Computed values

| formula | symmetry | case | functional | result | measured |
|---|---|---|---|---|---|
| B4 MgS | - | - | DFT (r2SCAN) | hydrostatic piezoelectric charge coefficient 1.3 pC/N; lowest eigenvalue of the piezoelectric strain tensor d_3jk (field along polar axis 3) -5.7 pC/N; largest shear component of the piezoelectric tensor d_ij 16.2 pC/N; largest squared coupling factor of the thickness-shear mode 9.5 % | - |
| tetragonal Cs4Na4Sb | No. 87 | (110) surface plane | DFT (r2SCAN) | specific surface energy 0.1 J/m^2 | - |
| tetragonal La3Mg | No. 123 | - | DFT (r2SCAN) | volume per atom 35 Å³/atom | - |
| 3R-MoS2 | No. 160 | temperature: 300 | Boltzmann equation in r²SCAN+D4 | r²SCAN+rVV10 κ_l,avg at room temperature 68.0 W/mK; lattice thermal conductivity along the least conductive direction at room temperature (BTE, r2SCAN) 2.65 W/mK; lattice thermal conductivity anisotropy ratio κ_max/κ_min at room temperature (BTE, r2SCAN) 38.32; r2SCAN Boltzmann-equation mean phonon linewidth relative to frequency at room temperature 0.20 %; Wigner coherence term as a fraction of the total lattice thermal conductivity at room temperature (r2SCAN, Boltzmann transport) 0.04 % | MoS2 (P63/mmc): thermal conductivity 52 W/(m K) (298 K, few-layer) |